{"compound": "perovskite cell of 8 SrHfO3 units with 6 of its hafnium atoms replaced by tin", "system": "one quasi-random cell, stress-free", "method": "HSE06 on r²SCAN+rVV10 geometries", "remark": "not checked against measurements", "formation energy relative to 0.25 perovskite SrHfO3 + 0.75 perovskite SrSnO3 [meV per formula unit]": -22.7}